Calculated properties

Within r²SCAN, ZrSi4C5 [I-4] (on the lattice of TiSi4C5) is found to have a lowest optical phonon frequency at Γ (imaginary shown as negative) of 239.1 cm-1.